{"compound": "TaMnIrNi", "space_group": "Pmmm", "system": "on the lattice of VMnIrNi", "method": "DFT (PBEsol)", "density of states within about 0.2 eV of the Fermi energy [states/eV per atom]": 0.679, "average electron speed at the Fermi level [10⁵ m/s]": 3.876, "spin polarization near the Fermi level [%]": 1.53, "maximum site-projected spin moment [Bohr magnetons]": 1.284}